Calculated properties

TiCuAl₂ [Pmn2₁], (100) face, 8.2 Å film by LDA -> work function 4.50 eV
BaSrCa4F12 [C2/m] by PBE -> electron effective mass m* 0.53 m_0
Zr3Cu2Zn [Fd-3m], neutral O interstitial, 24-atom cell by revTPSS -> D(E) averaged from about 0.4 eV below to about 0.4 eV above EF 0.939 states/eV per atom
Ga₄AlN₅ [Imm2] by PBE -> mean atomic volume 11.5 A^3/atom
MgTiO₃ [C2/m], neutral vacancy on the O sublattice (V_O) (4-fold site), 30-atom cell, from the pure elements by PBEsol -> formation energy 5.67 eV
FeCoPtNi [Pmmm] by EAM (force field) -> incompressibility 185 GPa
TiSe [P6₃/mmc], (10-10) face, 5.8 Å film by rev-vdW-DF2 (remark: doubtful) -> D(E) averaged from about 0.2 eV below to about 0.2 eV above EF 0.567 states/eV per atom
VMoN₂ [P-3m1], (10-10) face, 7.2 Å film by LDA -> work function 4.65 eV